Simulation summary

When CdTe (space group F-43m, #216) ([221] tensile deformation with full transverse and shear relaxation) is calculated with r2SCAN, the distance between the Cd-Te neighbours that the load stretches most (at 12.5% tensile strain) is 2.982 Å, the distance between the Cd-Te neighbours that the load stretches most (at 15% tensile strain) is 3.022 Å, the distance between the Cd-Te neighbours that the load stretches most (at 17.5% tensile strain) is 3.064 Å, the distance between the Cd-Te neighbours that the load stretches most (at 20% tensile strain) is 3.097 Å, the distance between the Cd-Te neighbours that the load stretches most (at 22.5% tensile strain) is 3.142 Å and the distance between the Cd-Te neighbours that the load stretches most (at 25% tensile strain) is 3.184 Å.